Computed values

| Formula | Case | Theory | Remark | Zn 2p3/2 binding energy (referenced to the vacuum level of the adsorbate-free surface, calibrated to one measured line) [eV] |
|---|---|---|---|---|
| hydroxyl-covered wurtzite-type ZnO(0001) bearing 5.6 bridge-bonded OH groups per square nanometer | surface Zn atom (bonded to 3 O, and to N of the adsorbate; 1.1 Å below the adsorbate-free surface's top heavy atom) beside the adsorbed product of the step O-Sn(iPr)(NMe2)2* + H2O → O-Sn(iPr)(NMe2)(OH)* + HNMe2 (earlier: Sn(iPr)(NMe2)3 binds at O-H and loses NMe2 as HNMe2), surface concentration Γ = 0.92 nm⁻² | r²SCAN ΔSCF on r²SCAN+rVV10 geometries | its lab check passed, but had no case like this; the slab has an unscreened polarization field; the slab's own field lowers the top's lines by roughly 0.2 eV against the substrate's; its calibration, in a metal, may not carry over; the product may have lower forms | 1024.33 |